Simulation summary

formula, case, method, remark, oxygen-17 quadrupolar coupling C_Q [MHz]
amorphous InGaZnO4 of low density (4.75 g/cm³), "O atom (bonded to 1 In and 2 Ga at 1.85 to 2.13 Å), defect-free, quenched sample 3", r2SCAN with semicore states, such values missed their lab check; a learned potential made the glass, 5.11
amorphous InZnO_x (In/Zn = 1/1), "O atom (bonded to 2 In and 1 Zn at 2.01 to 2.24 Å), sample 2, generated by quenching, no defect introduced", LAK on r2SCAN geometries, "such values missed their lab check; a learned potential made the glass; the sign means little, as η is near 1", -3.21
amorphous In-Ga-Zn oxide (In:Ga:Zn = 2:1:1), "O atom (bonded to 1 In, 1 Ga and 1 Zn; 2.74 Å from the defect) at an O vacancy (charge +2; the missing O was bonded to 4 In; nearest metals In at 2.1 Å, In at 2.2 Å, In at 2.6 Å, In at 2.9 Å and In at 3.5 Å)", LAK on r2SCAN geometries, such values missed their lab check; a learned potential made the glass, 2.80